Simulation summary

Task: estimate the DFT-PBEsol result for V5Mn4Cu (space group P4/mmm) (on the lattice of Ti5Mn4Cu).
Answer: D(E) averaged from about 0.2 eV below to about 0.2 eV above EF 0.671 states/eV per atom

Q: What does DFT (LDA) give for MnFeCo2Ni4 (space group Pmm2) (-4.5% biaxial strain in the (001) plane, other dimensions held)?
A: The D(E) averaged from about 0.2 eV below to about 0.2 eV above EF is 1.214 states/eV per atom, the degree of spin polarisation around EF is 12.97 % and the maximum site-projected spin moment is 2.638 Bohr magnetons.

Q: What does hybrid DFT (HSE06) give for Au2GaSn2 (space group Cmc2_1)?
A: The D(E) averaged from about 0.2 eV below to about 0.2 eV above EF is 0.221 states/eV per atom.

Task: estimate the DFT (r2SCAN) result for Hf5ZrSn2Ge (space group Amm2).
Answer: D(E) averaged from about 0.2 eV below to about 0.2 eV above EF 0.334 states/eV per atom